Relaxed structures from a DFT study of C on P's site next to C on P's site in InP (F-43m)

They can include metastable forms and reference structures, such as a clean host or a free molecule. Learned potentials proposed many of the starting structures, and made any amorphous part.

A periodic cell (C2In128P126, charge +2), relaxed in DD-r2SCAN (10.3% exact exchange):
256
Lattice="-11.784 11.784 11.784 11.784 -11.784 11.784 11.784 11.784 -11.784" pbc="T T T"
In 8.868 11.809 -8.826
P 10.318 10.308 -7.37
In 8.88 8.846 -5.863
In 14.73 8.834 -5.897
In 5.892 11.792 -5.869
In 8.835 14.727 -5.888
P 13.258 4.412 -4.414
P 10.324 7.353 -4.407
P 16.201 7.364 -4.421
P 7.36 10.3 -4.423
P 13.257 10.305 -4.424
P 10.306 13.249 -4.424
P 7.362 16.199 -4.418
In 5.881 8.829 -2.954
In 11.78 2.943 -2.944
In 17.678 2.953 -2.948
In 2.937 5.881 -2.924
In 8.834 5.887 -2.944
In 14.727 5.895 -2.948
In 11.791 8.843 -2.936
In 2.945 11.767 -2.946
In 8.839 11.783 -2.942
In 5.895 14.728 -2.942
In 2.947 17.678 -2.946
P 13.259 1.463 -1.46
P 19.152 1.475 -1.477
P 4.421 4.413 -1.472
P 10.31 4.415 -1.471
P 16.204 4.424 -1.475
P 1.474 7.364 -1.463
P 7.354 7.361 -1.481
P 13.257 7.363 -1.47
P 4.418 10.301 -1.477
P 10.307 10.311 -1.47
P 7.368 13.255 -1.472
P 4.418 16.199 -1.476
In 11.761 0.008 0
In 17.667 0.045 0.009
In 2.945 2.939 0.001
In 8.834 2.944 -0.003
In 14.718 2.972 -0.006
In -0.001 5.888 0.009
In 5.891 5.888 0.003
In 11.776 5.899 0
In 17.664 5.898 0.012
In 2.948 8.838 0.012
In 8.83 8.838 -0.003
In 14.725 8.838 0.005
In -0.006 11.792 0.011
In 5.896 11.78 -0.001
In 11.777 11.783 0.011
In 2.948 14.719 -0.008
In 0.012 17.671 -0.008
In 5.888 17.672 0.001
P 13.267 -1.497 1.523
P 4.424 1.468 1.47
P 10.311 1.469 1.488
P 16.202 1.504 1.474
P 1.479 4.417 1.474
P 7.368 4.415 1.474
P 13.25 4.427 1.478
P -1.472 7.364 1.475
P 4.428 7.368 1.477
P 10.305 7.368 1.472
P 16.191 7.366 1.485
P 1.472 10.314 1.475
P 7.381 10.327 1.476
P 13.252 10.309 1.478
P 4.421 13.252 1.468
P 1.476 16.194 1.465
P 7.364 16.197 1.471
P -1.461 19.147 1.468
In 5.88 -2.946 2.944
In 2.947 -0.001 2.942
In 8.838 -0.017 2.947
In 14.739 0.053 2.937
In 0.006 2.948 2.949
In 5.9 2.935 2.944
In -2.944 5.895 2.949
In 2.957 5.888 2.945
In 8.838 5.894 2.944
In 0.005 8.834 2.946
In 5.906 8.847 2.944
In -2.942 11.773 2.943
In 2.95 11.783 2.945
In 8.864 11.807 2.945
In 0.004 14.725 2.942
In 5.891 14.723 2.946
In -2.914 17.643 2.913
In 2.946 17.672 2.935
In 0.014 20.622 2.938
In 11.779 2.961 2.951
In 17.682 2.972 2.958
In 14.714 5.903 2.962
In 11.779 8.838 2.951
In 17.919 -2.761 3.162
P 7.355 -4.42 4.418
P 4.417 -1.47 4.42
P 10.327 -1.501 4.442
P 16.152 -1.497 4.409
P 1.475 1.47 4.416
P 7.375 1.461 4.425
P 13.254 1.476 4.422
P 19.135 1.463 4.417
P -1.478 4.412 4.417
P 4.427 4.41 4.416
P 10.305 4.422 4.428
P 16.198 4.427 4.426
P 1.479 7.36 4.416
P 7.37 7.368 4.418
P 13.234 7.363 4.442
P -1.469 10.305 4.418
P 4.43 10.317 4.417
P 10.311 10.315 4.424
P -4.408 13.235 4.431
P 1.476 13.254 4.417
P 7.383 13.27 4.422
P -1.467 16.194 4.423
P 4.418 16.201 4.413
P -4.374 19.102 4.443
P 1.475 19.144 4.413
C 13.026 -4.385 4.65
In 11.734 -5.833 5.942
In 14.73 -2.967 5.931
In 8.802 -2.948 5.906
In 0.009 0.001 5.893
In 5.881 0.007 5.898
In 11.78 0.012 5.896
In 2.949 2.941 5.888
In 8.835 2.949 5.899
In 14.725 2.961 5.897
In -5.893 5.899 5.9
In 0.003 5.887 5.883
In 5.899 5.887 5.88
In 11.752 5.899 5.924
In -2.956 8.843 5.885
In 2.954 8.838 5.878
In 8.841 8.837 5.897
In 14.725 8.838 5.896
In -0.002 11.785 5.883
In 5.907 11.784 5.89
In -2.941 14.718 5.892
In 2.943 14.732 5.886
In 0.009 17.671 5.889
In 5.882 17.672 5.893
P 13.264 -7.32 7.323
P 16.192 -4.46 7.342
P 13.234 -1.501 7.349
P 10.275 -4.39 7.401
P 7.352 -1.465 7.372
P 4.417 1.483 7.377
P 10.307 1.47 7.368
P 16.188 1.469 7.365
P 1.469 4.41 7.359
P 7.358 4.422 7.374
P 13.248 4.422 7.371
P -7.364 7.368 7.371
P -1.485 7.353 7.352
P 4.423 7.363 7.353
P 10.262 7.358 7.414
P -4.422 10.311 7.369
P 1.478 10.308 7.357
P 7.363 10.303 7.378
P -1.468 13.249 7.37
P 4.429 13.262 7.358
P -4.416 16.196 7.361
In 5.884 -2.95 8.842
In 2.949 -0.011 8.833
In 8.833 -0.002 8.843
In -0.001 2.934 8.833
In 11.777 2.949 8.841
In -2.948 5.887 8.842
In 2.978 5.859 8.806
In -5.889 8.838 8.846
In -0.029 8.846 8.796
In 5.908 8.8 8.835
In 11.779 8.837 8.835
In -2.95 11.783 8.837
In 2.934 11.809 8.808
In 8.843 11.784 8.833
In -5.897 14.724 8.83
In 8.817 -5.901 8.859
In 11.77 -2.948 8.874
In 5.897 2.952 8.852
In 8.769 5.89 8.906
P 10.318 -7.364 10.306
P 7.355 -4.418 10.321
P 4.416 -1.478 10.314
P 10.304 -1.465 10.324
P 1.461 1.451 10.299
P 7.361 1.469 10.315
P 13.251 1.461 10.3
P -1.469 4.412 10.308
P 4.413 4.422 10.334
P 10.302 4.422 10.318
P 1.449 7.318 10.265
P -4.411 7.361 10.322
P 13.257 7.368 10.306
P -7.368 10.327 10.295
P -1.469 10.3 10.316
P 4.45 10.327 10.297
P 10.298 10.303 10.313
P -4.42 13.255 10.308
P 7.239 7.327 10.437
In 2.73 9.023 11.541
In 8.84 -8.831 11.782
In 8.834 -2.95 11.792
In 5.888 -0.007 11.787
In -2.939 2.94 11.788
In 2.93 2.916 11.759
In 8.824 2.952 11.778
In 0.019 5.841 11.792
In -8.836 8.846 11.77
In -2.938 8.829 11.795
In 8.841 8.8 11.767
In -5.891 11.78 11.779
In 5.687 5.913 11.989
P 10.317 -10.306 13.246
P -7.369 7.368 13.248
P -10.309 10.317 13.246
P 7.379 10.327 13.225
P 7.367 -7.36 13.255
P 7.362 -1.478 13.26
P -1.432 1.518 13.274
P 4.424 1.475 13.252
P 10.298 1.483 13.259
P 7.342 4.422 13.262
P 1.585 4.485 13.253
P -1.45 7.324 13.268
P -4.415 10.301 13.258
In 3.494 6.003 14.182
In 5.887 -2.946 14.735
In 2.956 -0.004 14.72
In 5.917 2.916 14.746
In 0.078 3.007 14.726
In -2.968 5.881 14.739
In -0.039 8.817 14.73
C 2.121 7.231 15.555
P 4.423 4.485 16.091
P 7.362 -4.421 16.203
P 4.414 -1.475 16.208
P 1.485 1.48 16.191
P -1.431 4.464 16.195
In 2.949 3.007 17.598
In 0.007 0.007 17.669
In 5.881 -0.001 17.683
In -2.921 2.965 17.67
In 5.883 5.841 17.657
P 1.468 -1.469 19.148
P -1.467 1.479 19.143
P 4.402 1.518 19.108
P -4.414 4.42 19.142
In 2.947 0.023 20.596
In 0.005 2.965 20.597
P 1.469 1.486 22.076
In 0.002 0 23.553

A periodic cell (C2In128P126, charge -2), relaxed in DD-r2SCAN (10.3% exact exchange):
256
Lattice="-11.784 11.784 11.784 11.784 -11.784 11.784 11.784 11.784 -11.784" pbc="T T T"
In 11.776 8.841 -8.838
P 13.254 7.364 -7.363
P 10.302 10.308 -7.361
In 11.771 5.895 -5.882
In 8.798 8.835 -5.9
In 11.775 11.783 -5.891
In 8.826 14.714 -5.893
P 13.252 4.412 -4.412
P 7.303 4.476 -4.439
P 10.292 7.365 -4.419
P 7.293 10.248 -4.411
P 10.287 13.236 -4.41
P 7.364 16.2 -4.415
In 5.623 8.64 -3.214
In 17.687 2.953 -2.952
In 11.77 8.833 -2.954
In 8.782 11.734 -2.967
In 5.879 14.712 -2.958
In 11.777 2.934 -2.931
In 5.894 2.973 -2.943
In 8.796 5.893 -2.943
In 14.73 5.889 -2.945
In 2.945 17.674 -2.943
P 7.272 7.397 -1.565
P 7.364 1.476 -1.473
P 19.152 1.476 -1.473
P 10.299 4.422 -1.476
P 16.202 4.412 -1.469
P 4.398 4.476 -1.534
P 13.253 7.365 -1.475
P 4.426 10.248 -1.544
P 10.296 10.306 -1.481
P 7.356 13.246 -1.481
P 4.422 16.2 -1.473
P 1.467 19.147 -1.466
P 13.247 1.452 -1.449
In 8.774 8.819 -0.063
In 5.871 11.734 -0.055
In 5.905 -0.002 0.007
In 17.676 0.001 0.005
In 8.844 2.937 0.007
In 14.731 2.93 0.012
In 2.961 2.987 -0.047
In 5.894 5.892 -0.041
In 11.774 5.889 -0.002
In 2.937 8.835 -0.04
In 11.771 11.782 -0.006
In 2.944 14.714 -0.011
In 8.831 14.721 -0.006
In -0.014 17.677 0.014
In 11.804 -0.05 0.055
P 10.28 7.374 1.443
P 4.428 13.236 1.45
P 1.468 -1.467 1.468
P 7.379 -1.478 1.482
P 13.249 -1.536 1.544
P 19.142 -1.476 1.48
P 4.416 1.49 1.452
P 10.319 1.462 1.482
P 16.196 1.454 1.493
P 1.479 4.424 1.461
P 7.361 4.422 1.462
P 13.253 4.417 1.474
P -1.453 7.359 1.452
P 4.418 7.365 1.454
P 1.477 10.308 1.465
P 7.356 10.306 1.458
P 1.473 16.196 1.47
P -1.495 19.143 1.494
In 2.949 0.011 2.934
In 20.616 0.001 2.945
In 5.907 2.934 2.94
In 17.677 2.938 2.945
In 0.005 2.953 2.935
In -2.932 5.893 2.932
In 2.956 5.895 2.934
In 8.836 5.889 2.937
In 14.731 5.89 2.943
In 0 8.841 2.939
In 5.884 8.833 2.933
In 11.765 8.836 2.928
In 2.946 11.783 2.938
In 8.831 11.782 2.933
In 5.898 14.718 2.931
In 2.945 17.673 2.946
In 5.905 -2.951 2.954
In 17.653 -2.938 2.969
In 8.893 -0.05 2.967
In 14.748 -0.063 2.982
In 11.796 2.928 2.959
In -0.011 14.737 2.952
In 12.052 -3.144 3.215
P 7.384 -4.419 4.42
P 4.419 -1.468 4.413
P 10.382 -1.536 4.412
P 1.47 1.474 4.418
P 7.388 1.452 4.41
P 13.263 1.451 4.426
P 19.129 1.454 4.426
P -1.477 4.412 4.419
P 4.425 4.412 4.414
P 10.311 4.416 4.415
P 16.202 4.417 4.42
P -4.412 7.363 4.413
P 1.475 7.364 4.417
P 7.363 7.365 4.416
P 13.249 7.368 4.411
P -1.479 10.318 4.415
P 4.425 10.316 4.419
P 10.308 10.313 4.416
P 1.471 13.258 4.417
P 7.386 13.274 4.422
P -1.485 16.208 4.425
P 4.423 16.196 4.413
C 13.328 -4.427 4.49
P 19.079 -4.435 4.471
P 16.139 -1.573 4.483
In 12.005 -5.715 5.713
In 14.73 -3.337 5.892
In 2.946 -2.94 5.892
In 8.878 -2.949 5.901
In 11.819 -0.063 5.911
In 17.64 -0.063 5.873
In 5.9 -0.001 5.892
In 2.946 2.947 5.892
In 8.849 2.93 5.894
In 14.73 2.928 5.892
In -5.89 5.89 5.891
In -0.001 5.889 5.892
In 5.892 5.889 5.893
In 11.781 5.89 5.893
In -2.945 8.84 5.894
In 2.946 8.844 5.892
In 8.836 8.84 5.891
In -5.898 11.796 5.9
In -0.013 11.795 5.896
In 5.904 11.795 5.889
In 2.946 14.731 5.892
In -2.994 14.771 5.908
In 17.454 -5.715 6.071
P 13.292 -7.274 7.33
P 10.38 -4.435 7.313
C 16.131 -4.427 7.294
P 13.32 -1.573 7.302
P 7.377 -7.36 7.359
P 4.421 -4.42 7.363
P 1.472 -1.468 7.371
P 7.373 -1.476 7.361
P 4.421 1.474 7.367
P 10.33 1.454 7.358
P 16.196 1.451 7.359
P 1.466 4.412 7.37
P 7.368 4.412 7.365
P 13.257 4.417 7.365
P -7.358 7.368 7.373
P -1.471 7.365 7.369
P 4.417 7.364 7.368
P 10.303 7.363 7.371
P -4.417 10.313 7.369
P 1.466 10.316 7.366
P 7.37 10.318 7.37
P -7.366 13.272 7.364
P -1.495 13.274 7.363
P 4.42 13.258 7.368
In 14.908 -5.715 8.617
In 11.832 -8.765 8.789
In 8.889 -5.874 8.791
In 5.899 -2.943 8.838
In 11.806 -2.938 8.816
In 14.711 -0.063 8.802
In 8.843 0.001 8.839
In -0.015 2.934 8.845
In 11.783 2.938 8.839
In 5.886 2.953 8.849
In -2.945 5.889 8.848
In 5.891 8.841 8.846
In 11.783 8.841 8.839
In -8.831 11.796 8.833
In 2.945 11.783 8.847
In 8.854 11.803 8.831
In 2.942 0.011 8.851
In 2.935 5.895 8.851
In 8.824 5.893 8.852
In -5.874 8.836 8.857
In 0.007 8.833 8.852
In -2.94 11.782 8.851
P 13.308 -4.435 10.242
P 13.257 -10.286 10.289
P 10.325 -7.355 10.297
P 7.386 -4.425 10.291
P 4.423 -1.467 10.317
P 10.317 -1.476 10.305
P 1.475 1.489 10.333
P 7.364 1.476 10.315
P 13.263 1.454 10.292
P -1.47 4.422 10.322
P 4.412 4.424 10.323
P 10.307 4.417 10.315
P -4.389 7.374 10.342
P 1.473 7.365 10.33
P 7.344 7.359 10.333
P -7.362 10.313 10.314
P -1.465 10.306 10.326
P 4.415 10.308 10.32
P 10.31 10.314 10.312
In 11.83 -5.874 11.733
In 11.791 -11.765 11.768
In 8.852 -8.827 11.77
In 5.906 -5.891 11.77
In 2.944 -2.944 11.782
In 8.844 -2.944 11.778
In 5.884 0.019 11.801
In 11.783 0.001 11.779
In 2.93 2.987 11.831
In 8.823 2.957 11.799
In -5.883 5.889 11.786
In -0.003 5.892 11.825
In 5.845 5.91 11.835
In -8.837 8.84 11.786
In -2.883 8.819 11.848
In 2.954 8.835 11.824
In 8.831 8.84 11.791
P 10.311 -10.308 13.254
P 7.369 -7.367 13.253
P 4.424 -4.421 13.25
P 1.469 -1.471 13.254
P 7.366 -1.47 13.256
P -1.473 1.476 13.258
P 4.418 1.498 13.28
P 10.307 1.476 13.258
P -4.408 4.422 13.261
P 7.35 4.429 13.271
P 1.493 4.476 13.319
P 4.367 7.349 13.327
P -7.362 7.365 13.259
P -1.381 7.397 13.35
In 5.892 -2.943 14.73
In 2.938 0.012 14.736
In 8.821 0.019 14.738
In -0.003 2.973 14.728
In -2.905 5.892 14.727
In 5.843 3.019 14.779
In 8.787 5.91 14.777
In 2.767 6.069 14.951
P 4.418 -1.471 16.203
P 1.473 1.488 16.204
P 7.342 1.498 16.204
P -1.412 4.476 16.224
P 4.383 4.51 16.239
In 2.946 -2.946 17.676
In 0.005 0.012 17.669
In -2.899 2.987 17.661
In 2.946 2.989 17.676
In -5.88 5.895 17.666
P 1.473 -1.471 19.149
P -1.451 1.498 19.149

A periodic cell (C2In128P126, charge +2), relaxed in r2SCAN:
256
Lattice="-11.8135 11.8135 11.8135 11.8135 -11.8135 11.8135 11.8135 11.8135 -11.8135" pbc="T T T"
In 8.887 11.836 -8.848
P 10.345 10.334 -7.388
In 8.9 8.869 -5.88
In 14.767 8.856 -5.911
In 5.906 11.819 -5.886
In 8.857 14.764 -5.903
P 13.291 4.423 -4.425
P 10.349 7.372 -4.419
P 16.241 7.382 -4.431
P 7.379 10.326 -4.434
P 13.291 10.331 -4.434
P 10.332 13.283 -4.435
P 7.381 16.24 -4.429
In 11.809 2.95 -2.951
In 17.722 2.96 -2.955
In 8.856 5.902 -2.952
In 14.763 5.91 -2.955
In 5.895 8.851 -2.962
In 2.953 11.796 -2.953
In 5.91 14.764 -2.95
In 2.955 17.722 -2.953
In 2.944 5.897 -2.931
In 11.82 8.866 -2.944
In 8.861 11.813 -2.95
P 13.292 1.467 -1.463
P 19.2 1.479 -1.48
P 4.432 4.424 -1.476
P 10.336 4.426 -1.475
P 16.245 4.435 -1.479
P 1.478 7.383 -1.466
P 7.372 7.379 -1.485
P 13.289 7.381 -1.474
P 4.429 10.327 -1.48
P 10.333 10.337 -1.473
P 7.387 13.288 -1.476
P 4.429 16.239 -1.48
In 11.792 0.005 0
In 17.711 0.043 0.009
In 2.953 2.947 0.001
In 8.857 2.95 -0.003
In 14.755 2.978 -0.006
In -0.001 5.902 0.01
In 5.906 5.903 0.003
In 11.805 5.913 0
In 17.708 5.913 0.012
In 2.955 8.86 0.012
In 8.852 8.861 -0.003
In 14.761 8.86 0.004
In -0.006 11.821 0.011
In 5.911 11.81 -0.001
In 11.807 11.814 0.011
In 2.956 14.756 -0.008
In 0.012 17.716 -0.007
In 5.903 17.716 0.001
P 13.3 -1.503 1.528
P 4.435 1.472 1.474
P 10.337 1.471 1.491
P 16.242 1.506 1.478
P 1.482 4.427 1.478
P 7.387 4.425 1.477
P 13.283 4.438 1.481
P -1.476 7.382 1.479
P 4.439 7.387 1.481
P 10.33 7.387 1.475
P 16.231 7.384 1.489
P 1.475 10.34 1.479
P 13.286 10.335 1.481
P 7.4 10.353 1.48
P 4.432 13.285 1.472
P 1.48 16.234 1.469
P 7.382 16.237 1.475
P -1.465 19.195 1.472
In 2.954 -0.001 2.949
In 14.775 0.05 2.945
In 0.004 14.762 2.95
In -2.921 17.688 2.922
In 2.954 17.716 2.943
In 0.014 20.674 2.945
In 5.894 -2.953 2.952
In 8.86 -0.017 2.953
In 5.915 2.942 2.951
In 0.005 2.955 2.956
In 11.809 2.968 2.958
In 17.726 2.978 2.965
In -2.952 5.91 2.957
In 2.964 5.903 2.953
In 8.86 5.908 2.951
In 14.751 5.917 2.969
In 0.004 8.856 2.954
In 5.921 8.869 2.951
In 11.809 8.86 2.958
In -2.949 11.803 2.951
In 2.958 11.813 2.952
In 8.887 11.838 2.952
In 5.906 14.76 2.954
In 17.95 -2.783 3.157
P 7.372 -4.431 4.429
P 4.427 -1.474 4.431
P 16.192 -1.503 4.42
P 1.479 1.474 4.427
P 7.394 1.465 4.436
P 13.287 1.48 4.433
P 19.183 1.467 4.428
P -1.482 4.423 4.429
P 4.438 4.421 4.427
P 10.331 4.433 4.438
P 16.239 4.438 4.437
P 1.483 7.378 4.427
P 7.389 7.387 4.429
P -1.473 10.331 4.429
P 4.441 10.343 4.428
P 10.337 10.341 4.435
P -4.419 13.269 4.442
P 1.48 13.288 4.428
P 7.402 13.304 4.434
P -1.471 16.235 4.434
P 4.429 16.241 4.425
P 1.479 19.192 4.424
P 10.35 -1.503 4.455
P 13.267 7.382 4.453
P -4.385 19.15 4.453
C 13.058 -4.391 4.662
In 8.823 -2.956 5.921
In 14.763 -2.974 5.946
In 0.009 0.002 5.908
In 5.896 0.008 5.912
In 11.809 0.013 5.911
In 2.957 2.949 5.903
In 8.858 2.956 5.913
In 14.763 2.968 5.912
In -5.907 5.913 5.915
In 0.003 5.902 5.898
In 5.914 5.902 5.894
In 11.782 5.913 5.938
In -2.963 8.866 5.9
In 2.961 8.861 5.892
In 8.863 8.859 5.912
In 14.762 8.86 5.911
In -0.002 11.815 5.898
In 5.922 11.814 5.905
In -2.949 14.755 5.907
In 2.95 14.768 5.902
In 0.009 17.715 5.904
In 5.897 17.716 5.908
In 11.764 -5.844 5.956
P 13.297 -7.337 7.34
P 16.232 -4.471 7.36
P 10.3 -4.4 7.42
P 7.369 -1.469 7.391
P 13.266 -1.503 7.37
P 4.428 1.487 7.396
P 10.333 1.474 7.387
P 16.23 1.471 7.383
P 1.472 4.421 7.378
P 7.377 4.433 7.391
P 13.282 4.433 7.389
P -7.382 7.387 7.39
P -1.488 7.372 7.371
P 4.435 7.381 7.371
P 10.289 7.376 7.431
P -4.434 10.337 7.387
P 1.481 10.334 7.375
P 7.382 10.329 7.396
P -1.472 13.283 7.388
P 4.44 13.294 7.378
P -4.428 16.237 7.379
In 2.985 5.875 8.828
In -0.027 8.869 8.82
In 2.941 11.835 8.833
In 8.839 -5.917 8.881
In 5.898 -2.957 8.865
In 11.799 -2.956 8.897
In 2.956 -0.01 8.856
In 8.855 -0.002 8.865
In 0 2.942 8.855
In 5.913 2.96 8.874
In 11.808 2.956 8.863
In -2.955 5.902 8.864
In 8.793 5.904 8.927
In 5.923 8.823 8.857
In -5.904 8.861 8.868
In 11.809 8.859 8.857
In -2.957 11.812 8.859
In 8.865 11.814 8.855
In -5.912 14.761 8.852
P 10.343 -7.383 10.332
P 7.374 -4.429 10.346
P 4.426 -1.481 10.34
P 1.465 1.455 10.326
P 7.379 1.473 10.341
P 13.284 1.465 10.326
P -1.473 4.423 10.334
P 10.329 4.433 10.343
P 1.453 7.337 10.292
P -4.422 7.379 10.348
P 13.291 7.387 10.331
P -1.473 10.326 10.341
P 10.324 10.329 10.338
P -7.387 10.353 10.32
P 4.461 10.35 10.324
P -4.431 13.288 10.334
P 10.329 -1.469 10.351
P 4.425 4.434 10.359
P 7.26 7.345 10.46
In 2.749 9.031 11.584
In 8.862 -8.853 11.812
In 8.855 -2.957 11.822
In 5.903 -0.007 11.817
In -2.946 2.948 11.818
In 2.937 2.924 11.789
In 8.846 2.96 11.807
In 0.02 5.856 11.822
In 8.863 8.823 11.797
In -8.858 8.869 11.799
In -2.945 8.851 11.826
In -5.906 11.81 11.809
In 5.705 5.929 12.015
P 10.342 -10.333 13.28
P 7.386 -7.379 13.289
P 7.38 -1.481 13.294
P -1.435 1.523 13.307
P 4.435 1.479 13.285
P 10.324 1.487 13.292
P 7.361 4.434 13.295
P 1.591 4.498 13.287
P -1.454 7.342 13.302
P -7.388 7.387 13.281
P -10.335 10.343 13.279
P -4.427 10.327 13.291
P 7.396 10.35 13.259
In 3.503 6.029 14.217
In 5.902 -2.953 14.772
In 2.963 -0.003 14.757
In 5.931 2.924 14.783
In 0.08 3.016 14.763
In -2.976 5.897 14.776
In -0.04 8.84 14.77
C 2.126 7.241 15.595
P 4.433 4.498 16.129
P 7.38 -4.432 16.244
P 4.425 -1.479 16.248
P 1.489 1.484 16.231
P -1.434 4.476 16.236
In 2.957 3.016 17.64
In 0.007 0.007 17.713
In 5.895 0 17.727
In -2.928 2.974 17.715
In 5.898 5.856 17.7
P 1.472 -1.472 19.196
P -1.471 1.483 19.191
P 4.413 1.523 19.155
P -4.426 4.431 19.19
In 2.954 0.024 20.647
In 0.005 2.974 20.648
P 1.473 1.491 22.131
In 0.002 0 23.612
